Simulation summary

single adatom of Cu on Ta(110) with one quarter of its top-layer sites taken by Mg | transition-state theory on PBEsol with r2SCAN+rVV10's prefactor (remark: not checked against measurements; the added element's arrangement is assumed; the prefactor is assumed, and may be tenfold off) | per-path rate constant for adatom exchange with a surface atom at 25 °C 1.2e-05 s⁻¹ | per-path rate constant for adatom exchange with a surface atom at 100 °C 0.036 s⁻¹ | per-path rate constant for adatom exchange with a surface atom at 250 °C 350 s⁻¹ | per-path rate constant for adatom exchange with a surface atom at 400 °C 55000 s⁻¹
a single Co adatom on one layer of pseudomorphic Co on Ru(0001) | transition-state theory on r2SCAN+rVV10 with PBEsol's prefactor (remark: not checked against measurements; the search for paths was incomplete; it's partly embedded in the top layer; the program warned about an electronic state; the added element's arrangement is assumed; the prefactor is assumed, and may be tenfold off) | per-path rate constant for adatom exchange with a surface atom at 25 °C 25 s⁻¹ | per-path rate constant for adatom exchange with a surface atom at 100 °C 4600 s⁻¹ | per-path rate constant for adatom exchange with a surface atom at 250 °C 1.7e+06 s⁻¹ | per-path rate constant for adatom exchange with a surface atom at 400 °C 4.7e+07 s⁻¹